Formula  System  Functional  Remark  Stable charge across the gap of 3C-SiC [e]
Si dangling bond (backed by two C and one O) with added H near the interface of SiO2 on 3C-SiC(001)  0.8 Å into the 3C-SiC from interface 2  HSE06 hybrid DFT  one site in one model; shallow levels aren't counted; a lower structure may be missing  0.00